With PBE0-D3(BJ), we obtain for the gas-phase reaction AlH2(NMe2) → AlH(NMe2) + H a R(Al-H_LG) in the reactant, LG = leaving group of 1.583 Å, a total Wiberg-Mayer bond order to the dissociating ligand of 0.92, a relaxed force constant of the bond that breaks of 213 N/m, a q$_{Bader}$(leaving ligand) in the reactant of -0.74 e and a vertical electronic dissociation energy (unrelaxed fragments) of 353 kJ mol⁻¹.
With PBE0-D3(BJ), we obtain for the gas-phase reaction AlHMe2 → AlMe2 + H a R(Al-H_LG) in the reactant, LG = leaving group of 1.593 Å, a total Wiberg-Mayer bond order to the dissociating ligand of 0.90, a relaxed force constant of the bond that breaks of 203 N/m, a q$_{Bader}$(leaving ligand) in the reactant of -0.75 e and a vertical electronic dissociation energy (unrelaxed fragments) of 350 kJ mol⁻¹.
With PBE0-D3(BJ), we obtain for the gas-phase reaction AlH3(NMe3) → AlH2(NMe3) + H a R(Al-H_LG) in the reactant, LG = leaving group of 1.605 Å, a total Wiberg-Mayer bond order to the dissociating ligand of 0.91, a relaxed force constant of the bond that breaks of 190 N/m, a q$_{Bader}$(leaving ligand) in the reactant of -0.76 e and a vertical electronic dissociation energy (unrelaxed fragments) of 364 kJ mol⁻¹.